DFT results

| formula | symmetry | system | method | remark | result |
|---|---|---|---|---|---|
| Cd$_3$SeTe$_4$Zn$_2$ | I$\bar{4}$m2, no. 119 | - | Stillinger-Weber (force field) | - | single-crystal elastic constant C44 27.18 GPa; Poisson's ratio ν$_H$ in the Hill approximation 0.306; speed of sound (longitudinal, polycrystalline) 3.739 km s⁻¹; isotropic aggregate V$_S$ 1.976 km s⁻¹; Debye temperature derived from elastic moduli 210.7 K |
| rock-salt BaTe | Fm-3m | +1.5% biaxial strain in the (001) plane, other dimensions held | HSE06 | - | computed minimum vertical band gap 2.800 eV |
| Cd$_6$HfO$_8$ | Fm$\bar{3}$m, no. 225 | - | HSE06 | - | computed minimum vertical band gap 1.559 eV; harmonic average of the effective mass of holes over crystal directions 0.810 m₀; G$_{Hill}$ 47.11 GPa; VRH Young's modulus 125.7 GPa; single-crystal elastic constant C11 179.7 GPa; single-crystal elastic constant C12 99.62 GPa |
| Nb$_2$RuTa$_2$ | I4/mmm, no. 139 | - | MACE-MPA-0 (machine-learned potential) | - | volume 17 Å^3/atom |
| GeSSeSn | Pmmn, no. 59 | - | BEEF-vdW | doubtful: it relaxed to a cell whose proportions differ from the given one's by over 8% | heat of formation -0.4 eV atom⁻¹ |
| GaH$_4$InNa$_2$ | Amm2, no. 38 | - | LDA | - | volume 15 Å^3/atom |
| AcHNaSb | P$\bar{6}$m2, no. 187 | - | WC | - | computed minimum vertical band gap 0.665 eV |
| GaIn$_2$Si$_3$Sr$_6$ | C2, no. 5 | - | MACE-MPA-0 (machine-learned potential) | - | isotropic aggregate V$_S$ 2.328 km s⁻¹; Debye temperature derived from elastic moduli 244.1 K |
| BC$_2$Ta$_6$Zr$_3$ | C2/m, no. 12 | - | PET-MAD-S 1.6 (machine-learned potential) | - | heat of formation -0.4 eV atom⁻¹ |
| NbRhTaTi | F$\bar{4}$3m, no. 216 | - | GGA-PBEsol | - | bulk modulus B$_0$ 204 GPa |
| Mg2C | Fm-3m | - | r²SCAN | - | volume 13 Å^3/atom |
| SrCoO6I | P312 | on the lattice of SrRhO6I | HSE06 | - | mean nearest-neighbor separation 1.979 Å; average nearest-neighbor distance at the 6-coordinate Co site 1.952 Å |
| CGe$_3$Si$_2$ | I$\bar{4}$m2, no. 119 | - | GGA-PBEsol | - | volume 18 Å^3/atom |
| Al$_3$AsInP$_3$ | Amm2, no. 38 | at 0.5 GPa | HSE06 | - | computed band gap E$_g$ 1.6 eV |
| BiAg2GaS4 | I-4 | - | HSE12s | - | lowest zone-centre optic mode frequency (negative when imaginary) 31.10 cm^-1 |
| LiY2RuO6 | P21/c | - | HSE06 | not the ground state | mass per unit volume 5.659 g/cm³; mean nearest-neighbor separation 2.007 Å; cell length a 5.259 Å; lattice parameter b 5.654 Å; unit-cell edge length c 9.118 Å; cell angle beta (conventional cell) 124.2 deg |